Relaxed structures from a DFT study of one impact of a neutral 25 eV F atom on Si(100)-(2×1), with one F on each dimer atom; incident along the normal, aimed at a point 0.1 Å from the highest Si atom, on a line that passes 0.59 Å from F 1.5 Å above the top and 0.10 Å from Si at the top

They can include metastable forms, forms that only their symmetry keeps from distorting, and reference structures, such as a clean host or a free molecule. Many lattices were held, and may come from another functional. Learned potentials proposed many of the starting structures, and made any amorphous part.

A slab after an impact (17 F, 32 H and 144 Si atoms, net moment 1 μB), relaxed in r2SCAN with the first 64 atoms held:
193
Lattice="10.8715 10.8715 0 -10.8715 10.8715 0 0 0 27.2" pbc="T T F"
H 0.805 0.805 2.004
H 1.912 1.912 2.004
H -1.914 3.522 2
H 3.523 3.523 2.004
H -0.804 4.632 2
H 4.63 4.63 2.004
H -4.63 6.241 2.004
H 0.804 6.24 2
H 6.241 6.241 2.004
H -3.523 7.348 2.004
H 1.914 7.35 2
H 7.348 7.348 2.004
H -7.35 8.957 2
H -1.912 8.959 2.004
H 3.522 8.957 2
H 8.959 8.959 2.004
H -6.24 10.068 2
H -0.806 10.066 2.004
H 4.632 10.068 2
H 10.066 10.066 2.004
H -4.632 11.675 2
H 0.805 11.677 2.004
H 6.24 11.675 2
H -3.522 12.786 2
H 1.912 12.784 2.004
H 7.35 12.786 2
H -1.914 14.393 2
H 3.523 14.395 2.004
H -0.804 15.503 2
H 4.63 15.502 2.004
H 0.804 17.111 2
H 1.914 18.221 2
Si 0 0 2.927
Si -2.718 2.718 2.927
Si 2.718 2.718 2.927
Si -5.436 5.436 2.927
Si 0 5.436 2.927
Si 5.436 5.436 2.927
Si -8.154 8.154 2.927
Si -2.718 8.154 2.927
Si 2.718 8.154 2.927
Si 8.154 8.154 2.927
Si -5.436 10.872 2.927
Si 0 10.872 2.927
Si 5.436 10.872 2.927
Si -2.718 13.589 2.927
Si 2.718 13.589 2.927
Si 0 16.307 2.927
Si -1.359 1.359 4.286
Si -4.077 4.077 4.286
Si 1.359 4.077 4.286
Si -6.795 6.795 4.286
Si -1.359 6.795 4.286
Si 4.077 6.795 4.286
Si -9.513 9.513 4.286
Si -4.077 9.513 4.286
Si 1.359 9.513 4.286
Si 6.795 9.513 4.286
Si -6.795 12.231 4.286
Si -1.359 12.231 4.286
Si 4.077 12.231 4.286
Si -4.077 14.948 4.286
Si 1.359 14.948 4.286
Si -1.359 17.666 4.286
Si -2.718 5.435 5.631
Si -5.436 8.153 5.649
Si 0 8.152 5.631
Si 5.434 8.156 5.649
Si -8.154 10.87 5.629
Si -2.718 10.871 5.65
Si 2.719 10.868 5.632
Si 8.151 10.871 5.649
Si -5.437 13.59 5.631
Si 0.003 13.59 5.645
Si 5.439 13.587 5.633
Si -2.721 16.308 5.631
Si 2.717 16.303 5.646
Si -0.003 19.027 5.632
Si 0 2.718 5.65
Si 2.717 5.435 5.651
Si -1.371 4.085 6.999
Si -4.069 6.78 6.995
Si 1.346 6.803 7
Si -6.808 9.521 6.995
Si -1.349 9.499 6.996
Si 4.063 9.517 7.002
Si -9.503 12.215 6.995
Si -4.092 12.238 6.995
Si 1.37 12.219 6.992
Si 6.786 12.239 7.003
Si -6.785 14.936 6.999
Si 4.083 14.93 6.994
Si -1.367 14.959 6.988
Si -4.072 17.656 6.997
Si 1.343 17.669 6.989
Si -1.355 20.375 7
Si 0.022 10.852 8.346
Si -2.73 13.607 8.336
Si 5.449 16.28 8.346
Si 2.692 19.031 8.337
Si -2.731 2.734 8.365
Si -0.025 5.453 8.358
Si -2.702 8.13 8.352
Si 2.694 8.163 8.365
Si -5.463 10.89 8.354
Si 5.408 10.891 8.356
Si -8.13 13.558 8.351
Si 2.737 13.561 8.356
Si -5.422 16.29 8.357
Si -0.027 16.327 8.353
Si -2.704 19.002 8.357
Si 0.015 21.725 8.355
Si 1.357 4.063 9.635
Si -4.087 9.505 9.636
Si 6.781 9.507 9.642
Si -1.366 12.221 9.63
Si 1.349 14.94 9.633
Si 4.067 17.655 9.63
Si -1.34 1.368 9.669
Si 4.057 6.771 9.67
Si -4.058 14.95 9.749
Si 1.345 20.355 9.75
Si -1.369 6.791 9.779
Si 1.357 9.521 9.774
Si -6.801 12.223 9.786
Si 4.071 12.221 9.79
Si 6.778 14.941 9.771
Si -1.368 17.662 9.784
Si 0.029 2.736 11.015
Si 2.691 5.39 11.001
Si -5.451 8.144 10.959
Si 5.415 8.152 10.98
Si -2.727 10.863 10.959
Si 8.152 10.866 10.961
Si -0.012 13.58 10.959
Si 2.707 16.296 10.958
Si -0.012 8.171 11.147
Si -8.183 10.831 11.133
Si -5.406 13.601 11.129
Si -2.749 5.434 11.153
Si 2.712 10.861 11.185
Si 5.429 13.584 11.172
Si -2.724 16.3 11.168
Si -0.005 19.016 11.167
Si 1.307 1.351 12.445
Si -1.35 4.022 12.428
Si 4.073 4.113 12.434
Si -4.15 6.85 12.438
Si 1.404 6.766 12.404
Si 6.729 6.844 12.432
Si -6.765 9.447 12.418
Si -1.437 9.558 12.438
Si 9.449 9.558 12.431
Si -4.035 12.173 12.418
Si 6.846 12.167 12.43
Si 1.287 12.274 12.431
Si -1.316 14.88 12.432
Si 4.008 14.993 12.431
Si 1.402 17.597 12.432
Si 4.118 9.451 12.474
Si 4.933 5.933 13.644
Si 3.2 7.622 13.645
Si 7.642 8.645 13.627
Si -3.259 8.666 13.641
Si -4.983 10.39 13.616
Si 5.945 10.366 13.636
Si -0.519 11.36 13.627
Si 10.35 11.356 13.644
Si -2.227 13.068 13.623
Si 8.648 13.076 13.636
Si -7.819 13.246 13.601
Si 2.201 14.077 13.625
Si 0.492 15.786 13.626
Si 4.914 16.801 13.624
Si 3.206 18.51 13.625
Si 0.076 5.357 13.717
F 1.037 4.402 14.582
F -0.78 6.22 14.757
F 8.004 8.253 15.145
F -5.421 10.811 15.11
F -0.15 10.975 15.145
F -2.602 13.426 15.146
F 2.566 13.688 15.143
F 0.116 16.139 15.15
F 5.273 16.416 15.144
F 2.825 18.867 15.147
F -2.589 2.589 15.154
F 5.313 5.558 15.16
F 2.743 7.906 15.162
F -2.895 8.278 15.156
F 5.613 10.773 15.157
F 10.699 10.964 15.162
F -7.905 13.335 15.191
